With r2SCAN+U, we obtain for NiSb3(PO4)6 (R3) a field gradient Vzz (Ni) of 14.1 ×10²¹ V/m², a field gradient's asymmetry (Ni) of 0.00, a quadrupole coupling size (Ni) of 55.1 MHz and a highest NQR line (Ni) of 27.6 MHz.
Calculations on tetragonal SrPd2Au4 (#139) with DFT (r2SCAN) yield a field gradient Vzz (Sr) of 1.36 ×10²¹ V/m², a field gradient's asymmetry (Sr) of 0.00, a quadrupole coupling size (Sr) of 10.0 MHz, a highest NQR line (Sr) of 1.67 MHz, a field gradient Vzz (Pd) of -3.38 ×10²¹ V/m² and a field gradient's asymmetry (Pd) of 0.00.
Calculations on KSrLaCl6 (P-31c) with r2SCAN+rVV10 yield a field gradient Vzz (Cl) of -2.65 ×10²¹ V/m², a field gradient's asymmetry (Cl) of 0.40, a quadrupole coupling size (Cl) of 5.23 MHz and a highest NQR line (Cl) of 2.69 MHz.
With DFT (r2SCAN), we obtain for cubic MgInCr4Se8 (#216) a field gradient Vzz (Mg) of 0.00 ×10²¹ V/m², a field gradient Vzz (In) of 0.00 ×10²¹ V/m², a field gradient Vzz (Cr) of -0.91 ×10²¹ V/m², a field gradient's asymmetry (Cr) of 0.00, a quadrupole coupling size (Cr) of 3.32 MHz and a highest NQR line (Cr) of 1.66 MHz.
Calculations on monoclinic BiAsO3 (#14) with DFT (r2SCAN) yield a field gradient Vzz (Bi) of -43.1 ×10²¹ V/m², a field gradient's asymmetry (Bi) of 0.38, a quadrupole coupling size (Bi) of 439 MHz, a highest NQR line (Bi) of 72.4 MHz, a field gradient Vzz (As) of -24.7 ×10²¹ V/m² and a field gradient's asymmetry (As) of 0.23.
Calculations on triclinic Li2FeW2O8 (#2) with r2SCAN+U yield a field gradient Vzz (W) of 23.7 ×10²¹ V/m² and a field gradient's asymmetry (W) of 0.52.
With DFT (r2SCAN), we obtain for tetragonal Hf2RuAu3 (#99) a field gradient Vzz (Ru) of -17.8 ×10²¹ V/m², a field gradient's asymmetry (Ru) of 0.00, a quadrupole coupling size (Ru) of 197 MHz and a highest NQR line (Ru) of 59.2 MHz.
Calculations on V2Te (P4/nmm) with r2SCAN+rVV10 yield a field gradient Vzz (Te) of -8.98 ×10²¹ V/m² and a field gradient's asymmetry (Te) of 0.00.
With r2SCAN+U, we obtain for cubic TlUO3 (#221) a field gradient Vzz (Tl) of 0.00 ×10²¹ V/m², a field gradient Vzz (U) of 0.00 ×10²¹ V/m², a field gradient Vzz (O) of 1.27 ×10²¹ V/m², a field gradient's asymmetry (O) of 0.00, a quadrupole coupling size (O) of 0.785 MHz and a highest NQR line (O) of 0.236 MHz.
With r2SCAN+rVV10, we obtain for monoclinic NaCeCuCl6 (#15) a field gradient Vzz (Na) of -0.51 ×10²¹ V/m², a field gradient's asymmetry (Na) of 0.26, a quadrupole coupling size (Na) of 1.29 MHz, a highest NQR line (Na) of 0.653 MHz, a field gradient Vzz (Cu) of -11.9 ×10²¹ V/m² and a field gradient's asymmetry (Cu) of 0.05.
Calculations on monoclinic Ag2HfF6 (#15) with DFT (r2SCAN) yield a field gradient Vzz (Ag) of 5.54 ×10²¹ V/m², a field gradient's asymmetry (Ag) of 0.47, a field gradient Vzz (Hf) of 20.7 ×10²¹ V/m², a field gradient's asymmetry (Hf) of 0.82, a quadrupole coupling size (Hf) of 1684 MHz and a highest NQR line (Hf) of 335 MHz.
With DFT (r2SCAN), we obtain for rhombohedral Hf3NbC2N2 (#166) a field gradient Vzz (Nb) of -1.73 ×10²¹ V/m², a field gradient's asymmetry (Nb) of 0.00, a quadrupole coupling size (Nb) of 13.4 MHz, a highest NQR line (Nb) of 2.23 MHz, a field gradient Vzz (C) of 0.21 ×10²¹ V/m² and a field gradient's asymmetry (C) of 0.00.
With DFT (r2SCAN), we obtain for rhombohedral Np2Ir3Zn (#166) a field gradient Vzz (Zn) of -6.35 ×10²¹ V/m², a field gradient's asymmetry (Zn) of 0.00, a quadrupole coupling size (Zn) of 18.7 MHz and a highest NQR line (Zn) of 5.62 MHz.
With DFT (r2SCAN), we obtain for YPd6Zn6 (Immm) a field gradient Vzz (Y) of 2.79 ×10²¹ V/m² and a field gradient's asymmetry (Y) of 0.03.
With r2SCAN+rVV10, we obtain for orthorhombic La2SnSe (#63) a field gradient Vzz (Sn) of -16.8 ×10²¹ V/m², a field gradient's asymmetry (Sn) of 0.34, a field gradient Vzz (Se) of -4.92 ×10²¹ V/m² and a field gradient's asymmetry (Se) of 0.00.
Calculations on AgNiF2 (R-3m) with r2SCAN+U+rVV10 yield a field gradient Vzz (Ag) of 3.75 ×10²¹ V/m², a field gradient's asymmetry (Ag) of 0.00, a field gradient Vzz (Ni) of 0.29 ×10²¹ V/m², a field gradient's asymmetry (Ni) of 0.00, a quadrupole coupling size (Ni) of 1.12 MHz and a highest NQR line (Ni) of 0.560 MHz.
With r2SCAN+rVV10, we obtain for Ba2PbPuS5 (Cmc21) a field gradient Vzz (Pb) of -25.2 ×10²¹ V/m² and a field gradient's asymmetry (Pb) of 0.89.
Calculations on tetragonal ordered Ta0.5Nb0.5W2Mo (#115) with DFT (r2SCAN) yield a field gradient Vzz (Ta) of -1.03 ×10²¹ V/m², a field gradient's asymmetry (Ta) of 0.00, a quadrupole coupling size (Ta) of 79.3 MHz, a highest NQR line (Ta) of 17.0 MHz, a field gradient Vzz (Nb) of 0.29 ×10²¹ V/m² and a field gradient's asymmetry (Nb) of 0.00.
Calculations on orthorhombic VS2 (#42) with r2SCAN+rVV10 yield a field gradient Vzz (V) of -5.94 ×10²¹ V/m², a field gradient's asymmetry (V) of 0.01, a quadrupole coupling size (V) of 7.47 MHz, a highest NQR line (V) of 1.60 MHz, a field gradient Vzz (S) of -5.22 ×10²¹ V/m² and a field gradient's asymmetry (S) of 0.01.
Calculations on orthorhombic SnWO4 (#65) with DFT (r2SCAN) yield a field gradient Vzz (W) of -26.9 ×10²¹ V/m² and a field gradient's asymmetry (W) of 0.81.
With r2SCAN+U, we obtain for orthorhombic Nd2CuO4 (#64) a field gradient Vzz (Cu) of -13.1 ×10²¹ V/m², a field gradient's asymmetry (Cu) of 0.15, a quadrupole coupling size (Cu) of 69.6 MHz and a highest NQR line (Cu) of 34.9 MHz.
Calculations on cubic Ta4Ni2C (#227) with DFT (r2SCAN) yield a field gradient Vzz (Ni) of -4.68 ×10²¹ V/m², a field gradient's asymmetry (Ni) of 0.00, a quadrupole coupling size (Ni) of 18.3 MHz, a highest NQR line (Ni) of 9.17 MHz, a field gradient Vzz (C) of -0.11 ×10²¹ V/m² and a field gradient's asymmetry (C) of 0.00.
With DFT (r2SCAN), we obtain for monoclinic Sc4Co2Ga5 (#10) a field gradient Vzz (Co) of -3.65 ×10²¹ V/m², a field gradient's asymmetry (Co) of 0.90, a quadrupole coupling size (Co) of 37.1 MHz and a highest NQR line (Co) of 7.26 MHz.
With DFT (r2SCAN), we obtain for cubic Si (#206) a field gradient Vzz (Si) of -1.41 ×10²¹ V/m² and a field gradient's asymmetry (Si) of 0.00.
With DFT (r2SCAN), we obtain for rhombohedral Pr2Cr3Co14 (#166) a field gradient Vzz (Cr) of 4.14 ×10²¹ V/m², a field gradient's asymmetry (Cr) of 0.94, a quadrupole coupling size (Cr) of 15.0 MHz and a highest NQR line (Cr) of 8.54 MHz.
With DFT (r2SCAN), we obtain for TiMn4Ga (C2/m) a field gradient Vzz (Ti) of 2.11 ×10²¹ V/m², a field gradient's asymmetry (Ti) of 0.08, a quadrupole coupling size (Ti) of 12.6 MHz, a highest NQR line (Ti) of 2.70 MHz, a field gradient Vzz (Ga) of -2.62 ×10²¹ V/m² and a field gradient's asymmetry (Ga) of 0.62.
Calculations on tetragonal ScFeRuP2 (#119) with DFT (r2SCAN) yield a field gradient Vzz (Ru) of 1.68 ×10²¹ V/m², a field gradient's asymmetry (Ru) of 0.00, a quadrupole coupling size (Ru) of 18.7 MHz, a highest NQR line (Ru) of 5.62 MHz, a field gradient Vzz (P) of 3.47 ×10²¹ V/m² and a field gradient's asymmetry (P) of 0.21.
Calculations on Mg8Pd2In (C2/m) with DFT (r2SCAN) yield a field gradient Vzz (Pd) of -1.74 ×10²¹ V/m², a field gradient's asymmetry (Pd) of 0.53, a quadrupole coupling size (Pd) of 27.7 MHz, a highest NQR line (Pd) of 7.93 MHz, a field gradient Vzz (In) of -6.91 ×10²¹ V/m² and a field gradient's asymmetry (In) of 0.90.
With DFT (r2SCAN), we obtain for orthorhombic CsCaZrF7 (#63) a field gradient Vzz (Cs) of -8.64 ×10²¹ V/m², a field gradient's asymmetry (Cs) of 0.75, a quadrupole coupling size (Cs) of 0.717 MHz, a highest NQR line (Cs) of 0.144 MHz, a field gradient Vzz (Ca) of -2.31 ×10²¹ V/m² and a field gradient's asymmetry (Ca) of 0.32.
With r2SCAN+rVV10, we obtain for rhombohedral In2HfBr6 (#148) a field gradient Vzz (In) of 1.37 ×10²¹ V/m², a field gradient's asymmetry (In) of 0.00, a quadrupole coupling size (In) of 25.6 MHz, a highest NQR line (In) of 4.26 MHz, a field gradient Vzz (Hf) of 2.45 ×10²¹ V/m² and a field gradient's asymmetry (Hf) of 0.00.
Calculations on Sc2Ni3CuSi4 (P-4m2) with DFT (r2SCAN) yield a field gradient Vzz (Sc) of 2.00 ×10²¹ V/m², a field gradient's asymmetry (Sc) of 0.13, a quadrupole coupling size (Sc) of 10.6 MHz, a highest NQR line (Sc) of 2.28 MHz, a field gradient Vzz (Cu) of 0.57 ×10²¹ V/m² and a field gradient's asymmetry (Cu) of 0.00.
With r2SCAN+rVV10, we obtain for C3H11ClNOP (P-1) a field gradient Vzz (P) of 1.64 ×10²¹ V/m², a field gradient's asymmetry (P) of 0.65, a field gradient Vzz (O) of 8.87 ×10²¹ V/m², a field gradient's asymmetry (O) of 0.07, a quadrupole coupling size (O) of 5.49 MHz and a highest NQR line (O) of 1.65 MHz.